Computed values

At the PBEsol level, TiTaSi₂ (P4/mmm) shows a lowest optical phonon at the zone centre (negative if imaginary) of 85.35 cm⁻¹.
According to MACE-MPA-0 (machine-learned potential), Ta₃Ru₂Al (P4/mmm) has a lowest optical phonon at the zone centre (negative if imaginary) of 66.61 cm⁻¹.
At the PET-MAD-S 1.6 (machine-learned potential) level, MgAl2Se4 (Fd-3m) shows a lowest optical phonon at the zone centre (negative if imaginary) of 91.63 cm⁻¹, a mean lattice thermal conductivity at 300 K of 7.350 W/(m K) and a mean lattice thermal conductivity at 300 K with a single isotope of each element of 7.530 W/(m K).
According to EAM (force field), purple plague (AuAl₂) (+0.8% biaxial strain in the (110) plane) has a lowest optical phonon at the zone centre (negative if imaginary) of 175.0 cm⁻¹.